cubic Co2MnSi(110)/hexagonal PtSn(10-10) interface by r²SCAN+rVV10 → work of interfacial separation 2.58 J/m², shortest film–substrate distance 2.38 Å, ΔΦ (Co2MnSi relative to PtSn) 0.202 eV
cubic CdSe(110)/orthorhombic Ca2SiO4(100) interface by r²SCAN+rVV10 → work of interfacial separation 0.625 J/m², shortest film–substrate distance 2.35 Å, interface dipole 2.49 eV
trigonal AlPO4(0001) with a tetragonal HfH2(112) overlayer by r²SCAN+rVV10 with HSE06 band edges (remark: this method failed a lab check: a barrier's change between two metals on one substrate) → n-type SBH 2.81 eV, p-type SBH 5.03 eV
tetragonal Cr5B3(001)/defect chalcopyrite ZnAl2Se4(100) interface by r²SCAN+rVV10 → shortest film–substrate distance 2.41 Å, interface dipole -1.81 eV
Fm-3m Na2O(110) on Fm-3m PbS(100) by r²SCAN+rVV10 → work of interfacial separation 0.754 J/m², shortest film–substrate distance 2.24 Å, interface dipole -1.60 eV
ZrSeS/HfNCl van der Waals heterostructure by HSE06 with r²SCAN's spin-orbit shift → calculated Eg(HfNCl) 3.37 eV, calculated Eg(ZrSeS) 1.38 eV
MoxW1−xS2 (x = 0.5)/PtTeSe van der Waals heterostructure by r²SCAN+rVV10 with HSE06 band edges → conduction-band edge of Mo0.5W0.5S2 above that of PtTeSe 0.514 eV
tetragonal InGaP2(112) [zincblende (110)]/cubic Cu3TaS4(110) interface by r²SCAN+rVV10 → work of interfacial separation 0.950 J/m², shortest film–substrate distance 2.18 Å, interface dipole 0.271 eV
Ni3Ta on amorphous HfO2 by r2SCAN meta-GGA (remark: a learned potential made the glass; this method failed a lab check: effective work function on HfO₂) → effective gate work function φm,eff 4.08 eV
Cmc21 K2Se3(110) on I-42d CuGaS2(101), fit 2 by r²SCAN+rVV10 with HSE06 band edges → valence-band edge of K2Se3 above that of CuGaS2 -0.0711 eV, conduction-band edge of K2Se3 above that of CuGaS2 -0.771 eV
Fm-3m Cu(111) on F-43m CdSe(110), fit 2 by r²SCAN+rVV10 with HSE06 band edges (remark: this method failed a lab check: a barrier's change between two metals on one substrate) → n-type SBH -0.117 eV, p-type SBH 1.51 eV; vs lab value: Cu on CdSe: Schottky barrier for electrons = 0.33 eV (300 K, n-type, highest reported value)
trigonal BaMg2Bi2(0001) with a CaCu5-type YCo5(0001) overlayer by r²SCAN+rVV10 with HSE06 band edges (remark: this method failed a lab check: a barrier's change between two metals on one substrate) → n-type SBH 0.427 eV